Calculated properties

DFT (r2SCAN) predicts that tetragonal In2GeAs in P-4m2 has a spin polarisation of the current, negative for the minority spin of 0.00 %, a lowest plasma frequency of any direction of 2.45 eV, a highest plasma frequency of any direction of 4.39 eV, a resistivity times mean free path of 25.8 10⁻¹⁶ Ω m², a resistivity times mean free path, along the best axis of 20.3 10⁻¹⁶ Ω m² and a resistivity times mean free path, along the worst axis of 56.3 10⁻¹⁶ Ω m².
r²SCAN+rVV10 gives monoclinic Y3Te2Se2 in C2/m a spin polarisation of the current, negative for the minority spin of 0.00 %, a root-mean-square Fermi velocity of 6.27 10⁵ m/s, a lowest plasma frequency of any direction of 2.62 eV, a resistivity times mean free path of 32.9 10⁻¹⁶ Ω m², a resistivity times mean free path, along the best axis of 23.5 10⁻¹⁶ Ω m² and a resistivity times mean free path, along the worst axis of 44.1 10⁻¹⁶ Ω m².
DFT (r2SCAN) gives trigonal Pt2Ga2Al in P-3m1 a spin polarisation of the current, negative for the minority spin of 0.00 %, a lowest plasma frequency of any direction of 4.72 eV, a highest plasma frequency of any direction of 5.98 eV, a resistivity times mean free path of 16.6 10⁻¹⁶ Ω m², a resistivity times mean free path, along the best axis of 14.5 10⁻¹⁶ Ω m² and a resistivity times mean free path, along the worst axis of 23.4 10⁻¹⁶ Ω m².
DFT (r2SCAN) predicts that SiBC2 in P-4m2 has a spin polarisation of the current, negative for the minority spin of 0.00 %, a lowest plasma frequency of any direction of 5.58 eV, a highest plasma frequency of any direction of 6.91 eV, a resistivity times mean free path of 8.6 10⁻¹⁶ Ω m², a resistivity times mean free path, along the best axis of 7.8 10⁻¹⁶ Ω m² and a resistivity times mean free path, along the worst axis of 10.7 10⁻¹⁶ Ω m².
r²SCAN+rVV10 predicts that tetragonal Ge5SbTe4 in I4/mmm has a spin polarisation of the current, negative for the minority spin of 0.00 %, a root-mean-square Fermi velocity of 6.26 10⁵ m/s, a lowest plasma frequency of any direction of 2.87 eV, a resistivity times mean free path of 25.1 10⁻¹⁶ Ω m², a resistivity times mean free path, along the best axis of 21.8 10⁻¹⁶ Ω m² and a resistivity times mean free path, along the worst axis of 36.3 10⁻¹⁶ Ω m².
DFT (r2SCAN) gives monoclinic Po2Te in C2/m a spin polarisation of the current, negative for the minority spin of 0.00 %, a lowest plasma frequency of any direction of 0.30 eV, a highest plasma frequency of any direction of 0.96 eV, a resistivity times mean free path of 394.6 10⁻¹⁶ Ω m², a resistivity times mean free path, along the best axis of 273.1 10⁻¹⁶ Ω m² and a root-mean-square Fermi velocity of 4.39 10⁵ m/s.
DFT (r2SCAN) predicts that tetragonal Cu3Ga5Al3 in I4mm has a spin polarisation of the current, negative for the minority spin of 0.00 %, a lowest plasma frequency of any direction of 4.43 eV, a highest plasma frequency of any direction of 7.86 eV, a resistivity times mean free path of 11.0 10⁻¹⁶ Ω m², a resistivity times mean free path, along the best axis of 8.7 10⁻¹⁶ Ω m² and a resistivity times mean free path, along the worst axis of 23.3 10⁻¹⁶ Ω m².
r²SCAN+rVV10 gives rhombohedral ZnGaAl2 in R-3m a spin polarisation of the current, negative for the minority spin of 0.00 %, a root-mean-square Fermi velocity of 12.36 10⁵ m/s, a lowest plasma frequency of any direction of 9.30 eV, a resistivity times mean free path of 7.5 10⁻¹⁶ Ω m², a resistivity times mean free path, along the best axis of 7.2 10⁻¹⁶ Ω m² and a resistivity times mean free path, along the worst axis of 8.3 10⁻¹⁶ Ω m².
DFT (r2SCAN) gives CaTaN2 in R-3m a spin polarisation of the current, negative for the minority spin of 0.00 %, a lowest plasma frequency of any direction of 3.95 eV, a highest plasma frequency of any direction of 6.01 eV, a resistivity times mean free path of 11.5 10⁻¹⁶ Ω m², a resistivity times mean free path, along the best axis of 9.4 10⁻¹⁶ Ω m² and a resistivity times mean free path, along the worst axis of 21.1 10⁻¹⁶ Ω m².
DFT (r2SCAN) predicts that Au4Cd3Zn in P-3m1 has a spin polarisation of the current, negative for the minority spin of 0.00 %, a lowest plasma frequency of any direction of 6.20 eV, a highest plasma frequency of any direction of 7.61 eV, a resistivity times mean free path of 11.0 10⁻¹⁶ Ω m², a resistivity times mean free path, along the best axis of 10.0 10⁻¹⁶ Ω m² and a resistivity times mean free path, along the worst axis of 13.5 10⁻¹⁶ Ω m².
r²SCAN+rVV10 predicts that hexagonal Er5Si3 in P6_3/mcm has a spin polarisation of the current, negative for the minority spin of 0.00 %, a root-mean-square Fermi velocity of 2.61 10⁵ m/s, a lowest plasma frequency of any direction of 1.87 eV, a resistivity times mean free path of 39.6 10⁻¹⁶ Ω m², a resistivity times mean free path, along the best axis of 33.0 10⁻¹⁶ Ω m² and a resistivity times mean free path, along the worst axis of 44.0 10⁻¹⁶ Ω m².
DFT (r2SCAN) gives tetragonal LiNiPdSb in P4/nmm a spin polarisation of the current, negative for the minority spin of 0.00 %, a lowest plasma frequency of any direction of 5.38 eV, a highest plasma frequency of any direction of 6.04 eV, a resistivity times mean free path of 9.9 10⁻¹⁶ Ω m², a resistivity times mean free path, along the best axis of 9.2 10⁻¹⁶ Ω m² and a resistivity times mean free path, along the worst axis of 11.6 10⁻¹⁶ Ω m².
DFT (r2SCAN) predicts that hexagonal Hf3Sn in P6_3/mmc has a spin polarisation of the current, negative for the minority spin of 0.00 %, a lowest plasma frequency of any direction of 2.86 eV, a highest plasma frequency of any direction of 3.75 eV, a resistivity times mean free path of 17.8 10⁻¹⁶ Ω m², a resistivity times mean free path, along the best axis of 12.7 10⁻¹⁶ Ω m² and a resistivity times mean free path, along the worst axis of 22.1 10⁻¹⁶ Ω m².
r²SCAN+rVV10 gives tetragonal Na2MgBi2 in P4/nmm a spin polarisation of the current, negative for the minority spin of 0.00 %, a root-mean-square Fermi velocity of 10.64 10⁵ m/s, a lowest plasma frequency of any direction of 0.34 eV, a resistivity times mean free path of 33.5 10⁻¹⁶ Ω m², a resistivity times mean free path, along the best axis of 22.5 10⁻¹⁶ Ω m² and a plasma frequency along a of 5.28 eV.
DFT (r2SCAN) gives hexagonal Y3GaN2 in P6_3/mmc a spin polarisation of the current, negative for the minority spin of 0.00 %, a lowest plasma frequency of any direction of 1.14 eV, a highest plasma frequency of any direction of 4.44 eV, a resistivity times mean free path of 19.9 10⁻¹⁶ Ω m², a resistivity times mean free path, along the best axis of 13.9 10⁻¹⁶ Ω m² and a resistivity times mean free path, along the worst axis of 151.9 10⁻¹⁶ Ω m².
DFT (r2SCAN) gives hexagonal Ir2Si3 in P6_3/mmc a spin polarisation of the current, negative for the minority spin of 0.00 %, a lowest plasma frequency of any direction of 4.34 eV, a highest plasma frequency of any direction of 6.48 eV, a resistivity times mean free path of 12.3 10⁻¹⁶ Ω m², a resistivity times mean free path, along the best axis of 10.2 10⁻¹⁶ Ω m² and a resistivity times mean free path, along the worst axis of 21.4 10⁻¹⁶ Ω m².
r²SCAN+rVV10 gives TlBiSe2 in P4/mmm a spin polarisation of the current, negative for the minority spin of 0.00 %, a root-mean-square Fermi velocity of 8.15 10⁵ m/s, a lowest plasma frequency of any direction of 3.57 eV, a resistivity times mean free path of 30.9 10⁻¹⁶ Ω m², a resistivity times mean free path, along the best axis of 25.4 10⁻¹⁶ Ω m² and a resistivity times mean free path, along the worst axis of 34.7 10⁻¹⁶ Ω m².
r²SCAN+rVV10 gives WTe2I in Pmmn a spin polarisation of the current, negative for the minority spin of 0.00 %, a root-mean-square Fermi velocity of 6.59 10⁵ m/s, a lowest plasma frequency of any direction of 0.59 eV, a resistivity times mean free path of 29.7 10⁻¹⁶ Ω m², a resistivity times mean free path, along the best axis of 16.5 10⁻¹⁶ Ω m² and a resistivity times mean free path, along the worst axis of 277.5 10⁻¹⁶ Ω m².
r²SCAN+rVV10 predicts that cubic CaInSe2 in Fd-3m has a spin polarisation of the current, negative for the minority spin of -38 %, a root-mean-square Fermi velocity of 2.85 10⁵ m/s, a lowest plasma frequency of any direction of 2.01 eV, a resistivity times mean free path of 38.6 10⁻¹⁶ Ω m², a resistivity times mean free path, along the best axis of 38.6 10⁻¹⁶ Ω m² and a resistivity times mean free path, along the worst axis of 38.6 10⁻¹⁶ Ω m².
r²SCAN+rVV10 gives tetragonal KZn2Bi2 in I4/mmm a spin polarisation of the current, negative for the minority spin of 0.00 %, a root-mean-square Fermi velocity of 10.38 10⁵ m/s, a lowest plasma frequency of any direction of 0.81 eV, a resistivity times mean free path of 26.2 10⁻¹⁶ Ω m², a resistivity times mean free path, along the best axis of 17.7 10⁻¹⁶ Ω m² and a resistivity times mean free path, along the worst axis of 767.2 10⁻¹⁶ Ω m².
DFT (r2SCAN) gives rhombohedral Mg3Rh3In in R-3m a spin polarisation of the current, negative for the minority spin of 0.00 %, a lowest plasma frequency of any direction of 3.93 eV, a highest plasma frequency of any direction of 4.29 eV, a resistivity times mean free path of 18.7 10⁻¹⁶ Ω m², a resistivity times mean free path, along the best axis of 17.9 10⁻¹⁶ Ω m² and a resistivity times mean free path, along the worst axis of 20.4 10⁻¹⁶ Ω m².
DFT (r2SCAN) predicts that cubic TiGa3 in Pm-3m has a spin polarisation of the current, negative for the minority spin of 0.00 %, a lowest plasma frequency of any direction of 6.80 eV, a highest plasma frequency of any direction of 6.80 eV, a resistivity times mean free path of 8.5 10⁻¹⁶ Ω m², a resistivity times mean free path, along the best axis of 8.5 10⁻¹⁶ Ω m² and a resistivity times mean free path, along the worst axis of 8.5 10⁻¹⁶ Ω m².
r²SCAN+rVV10 gives Ge3SbTe2 in P-3m1 a spin polarisation of the current, negative for the minority spin of 0.00 %, a root-mean-square Fermi velocity of 8.97 10⁵ m/s, a lowest plasma frequency of any direction of 6.20 eV, a resistivity times mean free path of 11.6 10⁻¹⁶ Ω m², a resistivity times mean free path, along the best axis of 11.1 10⁻¹⁶ Ω m² and a resistivity times mean free path, along the worst axis of 12.6 10⁻¹⁶ Ω m².
DFT (r2SCAN) predicts that K2SnNb3O9 in Pmm2 has a spin polarisation of the current, negative for the minority spin of 0.00 %, a lowest plasma frequency of any direction of 0.92 eV, a highest plasma frequency of any direction of 2.72 eV, a resistivity times mean free path of 36.5 10⁻¹⁶ Ω m², a resistivity times mean free path, along the best axis of 24.8 10⁻¹⁶ Ω m² and a resistivity times mean free path, along the worst axis of 213.6 10⁻¹⁶ Ω m².
r²SCAN+rVV10 gives hexagonal Ba3O in P6_3/mcm a spin polarisation of the current, negative for the minority spin of 17 %, a root-mean-square Fermi velocity of 3.07 10⁵ m/s, a lowest plasma frequency of any direction of 1.99 eV, a resistivity times mean free path of 31.8 10⁻¹⁶ Ω m², a resistivity times mean free path, along the best axis of 23.4 10⁻¹⁶ Ω m² and a resistivity times mean free path, along the worst axis of 38.7 10⁻¹⁶ Ω m².
DFT (r2SCAN) predicts that rhombohedral Sn3As2 in R-3m has a spin polarisation of the current, negative for the minority spin of 0.00 %, a lowest plasma frequency of any direction of 4.85 eV, a highest plasma frequency of any direction of 5.76 eV, a resistivity times mean free path of 19.1 10⁻¹⁶ Ω m², a resistivity times mean free path, along the best axis of 15.7 10⁻¹⁶ Ω m² and a resistivity times mean free path, along the worst axis of 21.4 10⁻¹⁶ Ω m².
DFT (r2SCAN) gives rhombohedral NaSn2As2 in R-3m a spin polarisation of the current, negative for the minority spin of 0.00 %, a lowest plasma frequency of any direction of 1.93 eV, a highest plasma frequency of any direction of 2.99 eV, a resistivity times mean free path of 34.6 10⁻¹⁶ Ω m², a resistivity times mean free path, along the best axis of 29.0 10⁻¹⁶ Ω m² and a resistivity times mean free path, along the worst axis of 55.9 10⁻¹⁶ Ω m².
DFT (r2SCAN) predicts that tetragonal Nb4WSi3 in I4/mcm has a spin polarisation of the current, negative for the minority spin of 0.00 %, a lowest plasma frequency of any direction of 2.79 eV, a highest plasma frequency of any direction of 3.44 eV, a resistivity times mean free path of 17.5 10⁻¹⁶ Ω m², a resistivity times mean free path, along the best axis of 13.7 10⁻¹⁶ Ω m² and a resistivity times mean free path, along the worst axis of 20.4 10⁻¹⁶ Ω m².
r²SCAN+rVV10 gives cubic CdIn5O8 in F-43m a spin polarisation of the current, negative for the minority spin of 0.00 %, a root-mean-square Fermi velocity of 7.38 10⁵ m/s, a lowest plasma frequency of any direction of 2.93 eV, a resistivity times mean free path of 43.8 10⁻¹⁶ Ω m², a resistivity times mean free path, along the best axis of 43.8 10⁻¹⁶ Ω m² and a resistivity times mean free path, along the worst axis of 43.8 10⁻¹⁶ Ω m².
DFT (r2SCAN) gives InNb2O4F2 in I41/amd a spin polarisation of the current, negative for the minority spin of 100 %, a lowest plasma frequency of any direction of 1.40 eV, a highest plasma frequency of any direction of 2.04 eV, a resistivity times mean free path of 48.8 10⁻¹⁶ Ω m², a resistivity times mean free path, along the best axis of 36.1 10⁻¹⁶ Ω m² and a resistivity times mean free path, along the worst axis of 59.2 10⁻¹⁶ Ω m².
DFT (r2SCAN) predicts that ZrTi3 in Pmmn has a spin polarisation of the current, negative for the minority spin of 0.00 %, a lowest plasma frequency of any direction of 3.21 eV, a highest plasma frequency of any direction of 3.32 eV, a resistivity times mean free path of 14.4 10⁻¹⁶ Ω m², a resistivity times mean free path, along the best axis of 13.1 10⁻¹⁶ Ω m² and a resistivity times mean free path, along the worst axis of 15.6 10⁻¹⁶ Ω m².
r²SCAN+rVV10 gives hexagonal BiTaSe2 in P-6m2 a spin polarisation of the current, negative for the minority spin of 0.00 %, a root-mean-square Fermi velocity of 9.14 10⁵ m/s, a lowest plasma frequency of any direction of 1.62 eV, a resistivity times mean free path of 21.7 10⁻¹⁶ Ω m², a resistivity times mean free path, along the best axis of 15.6 10⁻¹⁶ Ω m² and a resistivity times mean free path, along the worst axis of 98.5 10⁻¹⁶ Ω m².